First-principles data

When Al5Cd (Pmma) is calculated with PET-OMat-S (machine-learned potential), the volume per atom is 18.3 Å³/atom.
We ran PBEsol on MgGa2SnN4 (Pmm2) and found that its computed Eg^dir is 0.620 eV.
When HfSSe (C2/m) (P = 3 GPa) is calculated with HSE06+D3(BJ), the computed Eg^dir is 1.198 eV.
We ran PBEsol+D3(BJ)-ATM on LaBi2O4Cl (P4/mmm) (+1% biaxial strain in the (001) plane) and found that its strain energy Es is 2.343 meV atom⁻¹ and its ⟨σ∥⟩ (tension positive) is 2.199 GPa.
When RhCo3 (P-6m2) (+0.5% [0001] uniaxial strain) is calculated with PBEsol, the volume per atom is 11.4 Å³/atom.
When Sc4InSnC2 (P-6m2) is calculated with PET-OMAD-S (machine-learned potential), the Hill shear modulus is 51.43 GPa, the VRH Young's modulus is 127.8 GPa, the C11 is 161.9 GPa, the C12 is 56.34 GPa, the C13 is 33.90 GPa and the C33 is 171.6 GPa.
We ran r2SCAN+D3(BJ) on monoclinic benzene (C6H6) (P = 1.5 GPa) (remark: doubtful) and found that its directional harmonic mean hole mass ⟨1/mh*⟩⁻¹ is 2.068 m₀.
When Ga6N4PAs (P3m1) is calculated with optB88-vdW, the formation energy from the elements is -0.35 eV/atom.
We ran HSE06 on Ir2Sn2SeS (Pc) (+2.4% biaxial strain in the (010) plane) and found that its maximum distance from S to its first-shell neighbors is 2.704 Å and its strain component in the direction normal to (010) is -1.258 %.
We ran mBEEF on CrB-type scandium monosilicide (Cmcm) (+2% isotropic strain within the (100) plane) and found that its volume per atom is 18.5 Å³/atom.
When Cu2Co2TeO6 (C2/m) is calculated with PET-OMat-S (machine-learned potential), the volume per atom is 11.7 Å³/atom.
When Cs2YbBrCl3 (Cmcm) is calculated with mTASK (remark: doubtful), the directional harmonic mean hole mass ⟨1/mh*⟩⁻¹ is 2.684 m₀.
When Sr3Au2Sn3Pb (P1) (P1 atomic arrangement with 50% mixed pairs) is calculated with HSE06, the mean density of states in a window of roughly ±0.4 eV centred on EF is 0.322 states/eV per atom.
We ran optB86b-vdW on PuCo2 (Fd-3m) (remark: doubtful: it includes the strain energy of another functional's geometry) and found that its formation energy from the elements is -0.02 eV/atom.
We ran r²SCAN on Si2CN4 (Aea2) (under biaxial strain of -4.5% in the (010) plane, other dimensions fixed) and found that its directional harmonic mean hole mass ⟨1/mh*⟩⁻¹ is 1.722 m₀, its strain energy Es is 33.10 meV atom⁻¹ and its ⟨σ∥⟩ (tension positive) is -9.218 GPa.
When Ga7P2AsSb4 (R3m) is calculated with LDA (remark: doubtful: it includes the strain energy of another functional's geometry), the formation energy from the elements is -0.17 eV/atom.